Si5C3 [#156] was studied in PBEsol (remark: doubtful: it includes the strain energy of another functional's geometry), where its ΔH_mix from the P63/mmc end members C and Si equals 89.02 meV atom⁻¹.